{"formula": "Hf2GaBi3", "sg": "P-4m2", "xc": "DFT-HSE06", "V/N [Å3/atom]": 24.0}